ordered CdMnSe<sub>0.5</sub>Te<sub>1.5</sub> (P3m1, no. 156), same cell size and shape as Cd<sub>2</sub>Zn<sub>2</sub>SeTe<sub>3</sub> / HSE06 / magnetization M: 1.25 μB/atom
Bi2O2S (Pnnm), -0.5% uniaxial strain along [001] / RS-DDH / calculated direct band gap: 1.994 eV
Ti<sub>2</sub>Nb<sub>3</sub>CN<sub>4</sub> (P-6m2, no. 187) / r²SCAN / density of states within about 0.2 eV of the Fermi energy: 0.465 states/eV per atom / Voigt–Reuss–Hill shear modulus: 117.6 GPa / E<sub>Hill</sub>: 311.2 GPa / elastic stiffness constant C<sub>11</sub>: 550.0 GPa / elastic stiffness constant C<sub>12</sub>: 174.9 GPa / elastic stiffness constant C<sub>13</sub>: 108.5 GPa
BiSb3S2Te4 (R3m) / r2SCAN+D3(BJ)-ATM / hole effective mass m<sub>h</sub>* harmonically averaged over directions: 0.222 m₀